Task: estimate the ωB97M-V//r2SCAN+rVV10 result for NH2 adsorbed on hydroxylated α-Al2O3(0001), with 5.1 terminal OH and 5.1 bridging OH per nm² (coverage 0.73 per nm², reacted: NH3 (with H from the surface, unbound)) (remark: not checked against measurements; other products may be lower).
Answer: reaction energy for chemisorption from the gas, with reaction at the surface (negative = exothermic) -1.41 eV